Calculated properties

AgIn₂Sn₂ (I4mm), (110) slab, slab thickness = 11.5 Å; DFT (LDA); DOS near EF (about ±0.2 eV): 0.444 states/eV per atom